ZnPbSe$_{2}$ (Cm) by HSE06 → calculated band gap 1.1 eV
Al$_{3}$GaZn$_{2}$O$_{8}$ (R$\bar{3}$m), +1.2% biaxial strain in the (0001) plane by HSE06 → calculated band gap 5.3 eV
alpha-Ta2C (P-3m1) by rSCAN → calculated band gap 0.0 eV; vs measured: band gap 0 eV (a metal, no gap)
TlAl$_{2}$Ir$_{3}$Mn$_{3}$Ta$_{3}$ (Imm2), -0.75% biaxial strain in the (001) plane by SCAN+rVV10 → calculated band gap 0.5 eV
Zn$_{4}$LuCa (F$\bar{4}$3m) by TPSS → calculated band gap 0.0 eV
Sn$_{2}$CdSe$_{3}$ (P$\bar{3}$m1) by SCAN+rVV10 → calculated band gap 0.0 eV
Al$_{3}$Pd$_{2}$Y (P6/mmm), on the lattice of YCu2Al3 by MGGAC → calculated band gap 0.0 eV
Ru$_{3}$WTa$_{4}$ (I4/mmm) by HSE06 → calculated band gap 0.0 eV
NaICl2 (C2/c) by DD-RSH-CAM → calculated band gap 4.2 eV
Zn$_{2}$BeMgO$_{4}$ (P3m1) by PBEsol → calculated band gap 1.7 eV
In$_{2}$KBr$_{3}$ (Immm) by HSE06 → calculated band gap 2.7 eV
V$_{2}$SbS (R3m) by r²SCAN → calculated band gap 0.0 eV
Na2GeTeO6 (R-3) by WC → calculated band gap 1.2 eV
AlScN$_{2}$ (I4$_{1}$/amd), +0.75% biaxial strain in the (001) plane by HSE06 → calculated band gap 2.1 eV
Lu$_{3}$LaN$_{2}$Se$_{2}$F$_{2}$ (Cm) by DD-r2SCANH+SOC → calculated band gap 3.0 eV
AgSnGaF6 (P312), -3% biaxial strain in the (11-20) plane by HSE06 → calculated band gap 4.2 eV
Hf$_{3}$Si$_{2}$ (P4/mbm), +0.5% biaxial strain in the (001) plane by HSE12s+SOC → calculated band gap 0.0 eV
Zn3SnS4 (I-42m) by PBEsol → calculated band gap 0.9 eV
Zn$_{2}$SrF$_{6}$ (C2/m) by r2SCAN+D3(BJ)-ATM → calculated band gap 5.2 eV
KCuH2 (I-42d) by PBEsol → calculated band gap 2.3 eV
WNb5 (C2/m) by HSE12s → calculated band gap 0.0 eV
Ga$_{3}$AuSr (I4mm) by SCAN → calculated band gap 0.0 eV
Sc4Ga3N7 (R3m), on the lattice of Sc4In3N7 by HSE06 → calculated band gap 1.8 eV
IrCa$_{2}$Si (Amm2) by HSE06 → calculated band gap 0.0 eV
AlGa$_{5}$As$_{2}$Sb$_{4}$ (P3m1), on the lattice of Ga5AlP2Sb4 by PBEsol → calculated band gap 0.0 eV
AlCo$_{2}$Fe$_{2}$ (R$\bar{3}$m) by PBEsol+DMFT → calculated band gap 0.0 eV
CsKRbIrH6 (F-43m) by HSE06 → calculated band gap 4.4 eV
SnKFI$_{2}$ (P2$_{1}$/m), -3% biaxial strain in the (001) plane by HSE06+D3(BJ) → calculated band gap 3.3 eV
CsSrGaCl6 (P312) by HSE06 → calculated band gap 5.1 eV
CuLaSb (I4$_{1}$md) by HSE06 → calculated band gap 0.0 eV
6R-PbI$_{2}$ by evGW0@r2SCAN → calculated band gap 3.3 eV; vs measured: PbI2 (P-3m1): band gap 2.3 eV
TiSiTaC$_{3}$ (Imm2) by HSE06 → calculated band gap 0.0 eV